{"formula": "Q³ α-cristobalite SiO2(101) surface (4.9 SiOH nm⁻²)", "case": "band of the bend of OH bonded to Hf and Si (one mode per cell) at the reacting site after the step O-HfCl3* + Me2NNH2 → O-HfCl2(NHNMe2)* + HCl (earlier: HfCl4 binds at O-H and loses Cl as HCl), cell area 1.6 nm²", "xc": "rev-vdW-DF2", "remark": "such values missed their lab check in r2SCAN+rVV10; the product may have lower forms", "harmonic normal-mode frequency [cm^-1]": 1001}